Computed values

formula & space group & system & functional & result \\
\hline
Ba$_{4}$PoTe$_{3}$ & Pm$\bar{3}$m, no. 221 & +2.4% biaxial strain in the (001) plane, other dimensions held & PET-MAD-S 1.6 (machine-learned potential) & strain energy per atom 11.81 meV per atom; mean in-plane stress σ$_{∥}$ (positive = tensile) 1.662 GPa \\
AuAgIn & F-43m & - & PET-OMat-S (machine-learned potential) & speed of sound (longitudinal, polycrystalline) 2.494 km/s; shear sound speed (polycrystalline) 0.242 km/s; Debye temperature from elastic constants 28.99 K \\
SrCu$_{4}$Sb$_{2}$ & R$\bar{3}$m, no. 166 & - & DFT-HSE06 & calculated E$_{gap}$ 0.00 eV \\
SrZnC$_{2}$O$_{6}$ & R$\bar{3}$, no. 148 & - & DFT-HSE06 & calculated smallest direct gap 6.728 eV \\
Pt$_{3}$Sb & P6$_{3}$/mmc, no. 194 & - & DFT-PBEsol & heat of formation -0.11 eV/atom \\
RuCuP & F-43m & on the lattice of RuPdP & PET-OMAD-S (machine-learned potential) & lowest zone-centre optic mode frequency (negative when imaginary) 193.8 cm⁻¹ \\
ZrSn$_{3}$S$_{6}$Se$_{2}$ & R$\bar{3}$m, no. 166 & - & DFT-r2SCAN & atomic volume 24.7 Å3/atom \\
Th3S3H3IBr2 & Cm & - & HISS & calculated E$_{gap}$ 4.66 eV \\